First-principles data

Task: estimate the DFT (PBEsol) result for tetragonal Li2RaGeSe4 (I-42m, #121).
Answer: stiffness matrix element C13 24.34 GPa, stiffness matrix element C33 45.36 GPa, stiffness matrix element C44 15.66 GPa, νH 0.295, vL (polycrystal) 3.406 km/s and aggregate shear-wave velocity VS 1.837 km/s

Q: What does r2SCAN meta-GGA give for tetragonal MnPtCu2 (I4/mmm, #139) (+4.5% strain along [110], no Poisson relaxation)?
A: The computed band gap is 0.0 eV.

Q: What does DFT (PBEsol) give for tetragonal ordered MgS0.8Te0.2 (I-4m2, #119) (biaxial ε∥ = -1%, (001) plane)?
A: The E_strained − E_unstrained is 0.620 meV atom⁻¹ and the mean biaxial stress (tension positive) is -0.414 GPa.

Task: estimate the r2SCAN meta-GGA result for cubic CuGaSn (F-43m, #216) (at the lattice parameters of NiGaSn).
Answer: DOS within ~0.2 eV of EF 0.294 states/eV per atom and avg. Fermi velocity vF 11.83 10⁵ m/s

Task: estimate the r2SCAN+D3(BJ) result for trigonal As5P3 (P3m1, #156).
Answer: lowest Γ-point phonon frequency excluding acoustic modes (imaginary reported as negative) 81.67 cm^-1

Task: estimate the MACE-MPA-0 (machine-learned potential) result for triclinic ordered ZnSn0.5Si0.5AsP (P1, #1).
Answer: G_VRH 32.06 GPa, VRH-averaged elastic modulus E 83.56 GPa, highest Gamma-point phonon wavenumber of the calculated cell 421.5 cm^-1, ΔH_mix relative to Zn2SnSiAs4 (I-4) and Zn2SnSiP4 (I-4) -1.523 meV atom⁻¹, νH 0.303 and vL (polycrystal) 5.041 km/s

Q: What does r2SCAN+D3(BJ)-ATM give for orthorhombic Rb2Na2TiSe4 (C222, #21)?
A: The heat of formation is -1.4 eV per atom.

Task: estimate the DFT (PBEsol) result for monoclinic ordered Al0.5Ga1.5Se3 (Cm, #8).
Answer: bulk elastic modulus 25 GPa

Task: estimate the r2SCAN meta-GGA result for Pb4CGe3 (Amm2) (remark: without LO-TO splitting).
Answer: maximum zone-center phonon frequency (no LO-TO splitting) 722 cm^-1

Q: What does DFT-LDA give for cubic Y3ZrO (Pm-3m, #221)?
A: The DOS within ~0.2 eV of EF is 1.044 states/eV per atom.

Q: What does r2SCAN meta-GGA give for hexagonal HfSi (P63/mmc, #194)?
A: The (ρλ)_c is 35.71 10⁻¹⁶ Ω m² and the E − E(Cmcm) is 642.3 meV atom⁻¹.

Task: estimate the BEEF-vdW result for trigonal PtSeTe (P-3m1, #164) (-2.25% [1-100] uniaxial strain).
Answer: DOS within ~0.2 eV of EF 0.400 states/eV per atom, E_strained − E_unstrained 3.467 meV atom⁻¹ and tension-positive uniaxial stress -2.000 GPa

Task: estimate the PBEsol+D3(BJ) result for monoclinic InSe.
Answer: computed direct band gap 1.177 eV
In experiments on InSe (rhombohedral, R3m), the smallest direct gap is 1.35 eV.

Task: estimate the r2SCAN+SOC result for monoclinic ordered W0.2Mo0.8 (C2/m, #12).
Answer: average volume per atom 16 Å3/atom

Q: What does PET-OMat-S (machine-learned potential) give for rhombohedral Ag3NbSeTe3 (R3m, #160)?
A: The stiffness matrix element C44 is 11.41 GPa, the νH is 0.342, the vL (polycrystal) is 3.053 km/s, the aggregate shear-wave velocity VS is 1.495 km/s and the Debye temperature from elastic constants is 166.2 K.

Task: estimate the r2SCAN meta-GGA result for MgSc2Zn (Fm-3m).
Answer: average volume per atom 21 Å3/atom

Q: What does vdW-DF3-opt2 give for monoclinic NbCu (P2/m, #10)?
A: The DOS within ~0.4 eV of EF is 0.828 states/eV per atom.

Q: What does r2SCAN meta-GGA give for rhombohedral CaHg2Zn2Te5 (R3m, #160)?
A: The average volume per atom is 34 Å3/atom.

Task: estimate the DFT (PBEsol) result for tetragonal ordered Ti0.25Zr0.75 (P4/mmm, #123) (at the lattice parameters of TiTa3).
Answer: computed band gap 0.0 eV
When unstrained Ti0.25Zr0.75 (alloy, α (hcp), P63/mmc) is measured, the band gap is 0 eV (a metal, no gap).

Q: What does DFT (PBEsol) give for CuAuSn (P4/nmm)?
A: The heat of formation is 0.0 eV per atom.

Task: estimate the HSE06 hybrid DFT result for K2Mg2Si2O7 (P-31m) (at 1.5 GPa).
Answer: computed direct band gap 7.162 eV

Q: What does PET-MAD-S 1.6 (machine-learned potential) give for tetragonal Mo2RuIr5Al4 (I4/mmm, #139) (-0.8% [100] uniaxial strain)?
A: The lowest Γ-point phonon frequency excluding acoustic modes (imaginary reported as negative) is -110.6 cm^-1.

Q: What does r2SCAN0 give for monoclinic Ag2HgGeS3Te (Cm, #8) (biaxial ε∥ = +3%, (001) plane)?
A: The E_strained − E_unstrained is 7.035 meV atom⁻¹ and the mean biaxial stress (tension positive) is 1.463 GPa.

Q: What does DFT-LDA give for cubic ordered Cs0.5Rb0.5MgCl3 (Fm-3m, #225)?
A: The heat of formation is -2.2 eV per atom.

Q: What does r2SCAN+rVV10 give for cubic Hf2MnIr (Fm-3m, #225)?
A: The DOS within ~0.2 eV of EF is 0.157 states/eV per atom.

Q: What does HSE06 hybrid DFT give for triclinic Ca2Ta2O7 (P-1, #2)?
A: The computed direct band gap is 5.922 eV.

Task: estimate the r2SCAN meta-GGA result for SrCaAl2Si2O8F2 (C2).
Answer: static εr 9

Task: estimate the r2SCAN+D3(BJ) result for monoclinic NaBO2 (C2/c, #15).
Answer: average electron effective mass 0.56 m_0

Task: estimate the AM05 result for LaHf2Zn (P4/mmm) (remark: without LO-TO splitting).
Answer: maximum zone-center phonon frequency (no LO-TO splitting) 166 cm^-1

Q: What does DFT (PBEsol) give for monoclinic LiTaNb2O8 (Cm, #8)?
A: The bulk elastic modulus is 124 GPa.

Q: What does DFT (PBEsol) give for tetragonal Ba3Sc2Cu2O5Se2 (I4/mmm, #139) (at the lattice parameters of Ba3Sc2Cu2O5S2) (remark: without LO-TO splitting)?
A: The maximum zone-center phonon frequency (no LO-TO splitting) is 733 cm^-1.

Task: estimate the DFT-LDA result for orthorhombic GaAlBN3 (Imm2, #44) (remark: doubtful: it includes the strain energy of another functional's geometry).
Answer: heat of formation -1.1 eV per atom